First-principles data

When trigonal TiCuAgF₈ (P3m1) (at 4 GPa) is calculated with PBEsol+DMFT, the theoretical band gap is 0.00 eV. When rhombohedral BaZrP₂ (R3̄m) is calculated with HSE06 hybrid DFT, the theoretical band gap is 0.00 eV.